Simulation summary

crystal, case, functional, remark, ⁶⁷Zn C_Q [MHz], asymmetry ηQ of the quadrupole coupling tensor
amorphous Ga-Zn mixed oxide with a molar Ga-to-Zn ratio of 1:5, "Zn atom (bonded to 4 O; 3.28 Å from the defect) at an O vacancy with one H 2.6 Å away (charge -1; as H on metal; the missing O was bonded to 1 Ga and 2 Zn; the metals nearest to the vacant site are Zn at 1.4 Å, Zn at 1.5 Å, Zn at 1.8 Å, Ga at 2.5 Å and Zn at 2.9 Å)", r²SCAN, "such values missed their lab check; a learned potential made the glass; it may ionize in a larger cell; metals trap two of the electrons, and in HSE06 such forms are almost never as stable as charge +1", 12.1, 0.41